DFT-PBEsol gives Y6InBiO2 (space group Fm-3m) (+0.5% uniaxial strain along [110]) (remark: without LO-TO splitting) a highest optical phonon frequency at Γ of 383 1/cm.